Calculated properties

* clean (110)-oriented NiAl surface, C atom (bonded to 3 H and Al) of intact adsorbed AlMeCl2, surface coverage 1.08 nm⁻²: r2SCAN ΔSCF on r2SCAN+rVV10 geometries (remark: its lab check passed, but had no case like this) core-level C 1s binding energy (from the Fermi level, calibrated to one measured line) 283.06 eV
* clean (-111) face of HfO2 in the monoclinic phase, C atom (in C4H12NSi; bonded to 3 H and C; one of 3 alike) of reacted SiH2(NHtBu)2 (split into C4H12NSi (on Hf and O) and C4H10N (on Hf)), surface coverage 0.76 nm⁻²: PBEsol ΔSCF on r2SCAN+rVV10 geometries (remark: its lab check passed, but had no case like this; other products may be lower) core-level C 1s binding energy (from the vacuum level of the adsorbate-free surface, calibrated to one measured line) 290.39 eV
* silanol-terminated SiO2 (α-cristobalite, (101) face) with 4.9 single ≡Si–OH sites per nm², C atom (in C2H5S; bonded to 3 H and C) of the adsorbed product of the step OH* + EtSH → SEt* + H2O, surface coverage 0.61 nm⁻²: HSE06 ΔSCF on r2SCAN+rVV10 geometries (remark: its lab check passed, but had no case like this; the product may have lower forms) core-level C 1s binding energy (from the vacuum level of the adsorbate-free surface, calibrated to one measured line) 290.43 eV
* clean (110)-oriented RuAl surface, C atom (bonded to O and Co, and to 2 Ru and Al of the surface; one of 2 alike) of intact adsorbed CoCp(CO)2, surface coverage 1.00 nm⁻²: RPBE ΔSCF on r2SCAN+rVV10 geometries (remark: its lab check passed, but had no case like this) core-level C 1s binding energy (from the Fermi level, calibrated to one measured line) 285.36 eV
* pristine ruthenium (0001) substrate, C atom (bonded to 2 H, N and C; C-N 1.45 Å, C-C 1.53 Å) of intact adsorbed Hf(NEtMe)4, surface coverage 0.63 nm⁻²: PBEsol ΔSCF on r2SCAN+rVV10 geometries (remark: its lab check passed, but had no case like this; the hole is probably overscreened in this small cell; a charge-transfer final state, so the main line may lie higher) core-level C 1s binding energy (from the Fermi level, calibrated to one measured line) 286.06 eV
* OH-covered β-Ga2O3(010) (terminal hydroxyl density 5.8 nm⁻², bridging hydroxyl density 5.8 nm⁻²), C atom (in C9H24HfN3; bonded to 3 H and N; one of 3 alike) of the adsorbed product of the step O-H* + Hf(NEtMe)4 → O-Hf(NEtMe)3* + HNEtMe, surface coverage 0.73 nm⁻²: HSE06 ΔSCF on r2SCAN+rVV10 geometries (remark: its lab check passed, but had no case like this; the product may have lower forms) core-level C 1s binding energy (from the vacuum level of the adsorbate-free surface, calibrated to one measured line) 289.79 eV
* bare a-InGaZnO4 surface, C atom (in C2H6N; bonded to 3 H and N; one of 2 alike) of reacted Ti(NMe2)4 (split into C6H18N3Ti (on O and Zn) and C2H6N (on Ga)), surface coverage 0.86 nm⁻²: r2SCAN ΔSCF on r2SCAN+rVV10 geometries (remark: its lab check passed, but had no case like this; one small patch, and a learned potential made the glass; other products may be lower) core-level C 1s binding energy (from the vacuum level of the adsorbate-free surface, calibrated to one measured line) 291.07 eV
* clean α-Al2O3(0001), C atom (bonded to 2 H, C and Al; C-C 1.54 Å, C-Al 2.00 Å) of intact adsorbed AlEt3, surface coverage 0.73 nm⁻²: HSE06 ΔSCF on r2SCAN+rVV10 geometries (remark: its lab check passed, but had no case like this; at best metastable, as a reacted form is lower) core-level C 1s binding energy (from the vacuum level of the adsorbate-free surface, calibrated to one measured line) 288.25 eV